Calculations on SrMg<sub>2</sub>Rh in Cmcm with HSEsol yield a density of electronic states g(E) within roughly 0.4 eV on either side of the Fermi level of 0.411 states/eV per atom. With LDA, we obtain for Al replacing Si in W<sub>2</sub>Si in Fddd (1 in 12) a density of electronic states g(E) within roughly 0.4 eV on either side of the Fermi level of 0.513 states/eV per atom. With HSE06, we obtain for Al<sub>3</sub>B<sub>4</sub>N<sub>6</sub>As in R3m a density of electronic states g(E) within roughly 0.4 eV on either side of the Fermi level of 0.045 states/eV per atom. Calculations on CaZn<sub>2</sub>Sn<sub>2</sub> in P4/nmm with LDA yield a density of electronic states g(E) within roughly 0.4 eV on either side of the Fermi level of 0.238 states/eV per atom.